Pt3InSn5 (Imm2)
functional: BEEF-vdW
net magnetic moment μ: 0.00 Bohr magnetons per atom

strontium tantalum oxide Sr$_2$Ta$_2$O$_7$ (Cmcm)
functional: r2SCAN
net magnetic moment μ: 0.00 Bohr magnetons per atom

Dy2O3 (P-3m1)
functional: r²SCAN+rVV10
remark: 4f moments left out
net magnetic moment μ: 0.00 Bohr magnetons per atom

ruthenium iridium silicide Ru$_{15}$IrSi$_{16}$ (Fm$\bar{3}$m)
functional: r2SCAN
net magnetic moment μ: 0.00 Bohr magnetons per atom

Ba$_7$CaAl$_{12}$GeO$_{24}$ (R3m)
functional: r2SCAN
net magnetic moment μ: 0.00 Bohr magnetons per atom

titanium tin technetium oxide Ti$_{15}$Sn$_4$TcO$_{40}$ (P$\bar{1}$)
functional: r2SCAN
net magnetic moment μ: 0.00 Bohr magnetons per atom

Cu2GeTe2S (Imm2)
functional: r2SCAN
net magnetic moment μ: 0.00 Bohr magnetons per atom

cesium scandium sulfide CsSc$_4$S$_6$ (P2/m)
functional: r2SCAN
net magnetic moment μ: 0.00 Bohr magnetons per atom

Sc2S3 (R-3c)
functional: r2SCAN
net magnetic moment μ: 0.00 Bohr magnetons per atom

TlBO$_2$ (R$\bar{3}$)
functional: r2SCAN
net magnetic moment μ: 0.00 Bohr magnetons per atom

CsSc$_{16}$Hf$_{12}$B$_6$S$_{24}$ (P2/m)
functional: r²SCAN+rVV10
net magnetic moment μ: 0.00 Bohr magnetons per atom

ruthenium aluminum silicide Ru$_2$Al$_2$Si (I4mm)
functional: r2SCAN
net magnetic moment μ: 0.00 Bohr magnetons per atom

La$_2$N$_3$H$_3$ (Fddd)
functional: r2SCAN
net magnetic moment μ: 0.00 Bohr magnetons per atom

Cd(NH$_3$)$_2$F$_2$ (C2/m)
functional: r²SCAN+D4
net magnetic moment μ: 0.00 Bohr magnetons per atom

LiMgZn$_2$GaO$_5$ (C2)
functional: r2SCAN
net magnetic moment μ: 0.00 Bohr magnetons per atom

Cd$_3$In$_3$As$_2$PSe$_3$ (Pmm2)
functional: r2SCAN
net magnetic moment μ: 0.00 Bohr magnetons per atom